DFT results

ZrAsBr (P3m1, trigonal), ultrathin sheet, 3 layers thick | LDA | CBM effective mass 1.24 m₀
Al5InGa2N6As2 (Imm2, orthorhombic) | r²SCAN+rVV10 (remark: doubtful: the k-mesh, or the interpolation on it, may be too coarse) | electronic density of states near the Fermi level (within about 0.4 eV) 0.069 states/eV per atom